Calculated properties

According to MACE-MPA-0+D3(BJ) (machine-learned potential), double perovskite Ba₂NbO₆Sc has a formation energy of -3.31 eV/atom. At the r²SCAN+D3(BJ)+SOC level, LuAu2AgGa2 in P-3m1 shows a volume of 17.9 Å³/atom.